DFT results

karrooite (MgTi2O5) (Cmcm) | HSE06 | theoretical band gap: 4.48 eV [measured: band gap 3.6 eV (298 K)]
HgSnYb (P6₃mc, #186) | r2SCAN | density of states at the Fermi energy including spin-orbit interaction: 0.44 per eV per atom
Ti3O5F (P-1) | r²SCAN+U | opposite-spin valence band edge below the VBM: 2.22 eV | spin splitting between the conduction band edges: 0.06 eV
ScNiGe (Pnma) | r2SCAN | σ_abs/V for a small spherical nanoparticle in water at λ = 400–700 nm: 15 μm²/μm³ | σ_abs/V for a small spherical nanoparticle in water at λ = 700–1350 nm: 6.9 μm²/μm³
AgCa₂LaTe₄ (P2/m, #10) | r²SCAN+rVV10 | stiffness coefficient c46: 5.5 GPa
Sr3GaN3 (P63/m) | r2SCAN | pressure derivative of the band gap: 19.4 meV/GPa | theoretical slope of E_g versus the natural logarithm of volume: -1.31 eV | theoretical volume deformation potential of the minimum direct band gap: -1.35 eV | hydrostatic bulk modulus: 67.2 GPa
Ca₂NiPd₂ (Immm, #71) | r2SCAN | wavelength of the dip in reflectivity: 500 nm | R at the reflectance dip: 48 %
Cs₂NiO₆Pu (P3̄m1, #164) | r²SCAN+U | volume per atom: 19.4 Å3/atom
CrH₅Rb₂ (P4/mmm, #123) | r2SCAN | avg. Bader vol. (Rb): 27.7 Å3 | avg. Bader vol. (Cr): 11.4 Å3 | avg. Bader vol. (H): 12.3 Å3
YCrW2O8 (P2/c) | r²SCAN+U | mean atomic spin moment of chromium including its induced spin density: 3 μB | mean atomic spin moment of tungsten including its induced spin density: 1 μB
ordered Sr₀.₅Ca₀.₅S (P4/mmm, #123) | r²SCAN+rVV10 | avg. Bader vol. (Sr): 17.8 Å3 | avg. Bader vol. (Ca): 14.1 Å3 | avg. Bader vol. (S): 34.3 Å3
MoPt2Ge2Si (Pmc21) | r2SCAN | volume per atom: 15.6 Å3/atom